Calculated properties

* V2LiO5 in Cmc21: r2SCAN+U largest atomic moment 0.60 μB, magnetisation 0.00 T, lead of parallel spins over the best other order -13 meV per magnetic atom
* In2SrSe2S2 in F222: r2SCAN+rVV10 formation energy -1.19 eV per atom
* Hg2GeTe4 in Pc: r2SCAN+rVV10 density 7.16 g/cm³, energy above competing phases -14 meV/atom, cohesive energy 2.35 eV/atom
* AgZn3 in P63/mmc: DFT (r2SCAN) spin polarisation of the current, negative for the minority spin 0.00 %, lowest plasma frequency of any direction 8.84 eV, highest plasma frequency of any direction 8.86 eV, resistivity times mean free path 9.4 10⁻¹⁶ Ω m², resistivity times mean free path, along the best axis 9.2 10⁻¹⁶ Ω m², resistivity times mean free path, along the worst axis 9.5 10⁻¹⁶ Ω m²